rhombohedral BeZn3Se3S in R3m | HSE06 | theoretical band-gap energy 3.0 eV
tetragonal ordered Mg0.2Cd0.8S0.6Te0.4 (100) surface in I-4m2, 8.6 Å film | HSE06 | theoretical band-gap energy 2.1 eV